compound  case  method  remark  net GPC (Ir, 100 °C) [atoms/nm²]
thermal ALD of Ir on Ir(111) from IrCl3, then O2, then CH3OH  doses: 10 Pa for 2 s then 100 Pa for 10 s then 100 Pa for 10 s, with 5 s purges  a mean-field microkinetic model on RPBE//rev-vdW-DF2 (worse than guessing on published processes)  this model missed its lab check; etching; that may be false, as this functional puts deposition too far uphill; not yet steady; etching may be this functional's error  -0.38